Calculated properties

* Ba₂CdH₆ [No. 139]: hybrid DFT (HSE06) calculated Eg^dir 3.39 eV, volumetric mass density 4.87 g/cm³, energy above the lowest-energy combination of other phases 15 meV/atom
* BiMnVO₅ [No. 2]: r2SCAN+U volumetric mass density 5.80 g/cm³, energy above the lowest-energy combination of other phases -33 meV/atom
* YAuPb [No. 62], spin polarization neglected: DFT (r2SCAN) formation energy -0.64 eV/atom
* TlCr₂F₇ [No. 12]: r2SCAN+rVV10 cell volume per atom 14.6 Å3/atom